First-principles data

| Compound | Space group | System | Functional | Remark | Result |
|---|---|---|---|---|---|
| aluminum antimonide | F-43m | mode I cleavage on (110) | r2SCAN | this method missed its lab check; leaves out plastic flow and lattice trapping | Griffith fracture toughness K_Ic (min. over crack front orientations) 0.327 MPa m^0.5; highest mode-I Griffith critical stress intensity KG among all crack-front directions 0.35 MPa m^0.5 |
| bare Cu(100) slab | - | surface Cu atom (bonded to 8 Cu, and to O of the adsorbate; level with the adsorbate-free surface's top heavy atom; one of 4 alike) beside intact adsorbed Mo(CO)6, at a coverage of 0.99/nm² | r2SCAN+rVV10 | at best metastable, as a reacted form is lower | lower end of the Cu–Cu bond-length range 2.45 Å; upper end of the Cu–Cu bond-length range 2.65 Å; copper–oxygen bond distance to the adsorbate 2.26 Å |
| ZrO2 | P21/c | baddeleyite structure, axes a < b < c, β = 99°, in tension along [001], other stresses relaxed | r2SCAN | - | ε_trans (⊥ load, ⊥ [010]) at ε_axial = +1% 0.0 %; ε_trans (⊥ load, ⊥ [010]) at ε_axial = +2.5% -0.2 %; ε_trans (⊥ load, ⊥ [010]) at ε_axial = +3.8% -0.4 %; ε_trans (⊥ load, ⊥ [010]) at ε_axial = +5% -0.5 %; ε_trans (⊥ load, ⊥ [010]) at ε_axial = +6.2% -0.7 %; ε_trans (⊥ load, ⊥ [010]) at ε_axial = +7.5% -0.7 % |
| amorphous In-Ga oxide (In:Ga = 3:1) | - | O atom (bonded to 4 In; 3.28 Å from the defect) at interstitial H (charge -1; as H on metal; nearest metals In at 1.8 Å, In at 1.9 Å, Ga at 2.8 Å, In at 3.1 Å and In at 3.4 Å) | LAK on r2SCAN geometries | such values missed their lab check; a learned potential made the glass; usually not the lowest form at this charge | electric quadrupole coupling constant C_Q of the O-17 nucleus 2.79 MHz |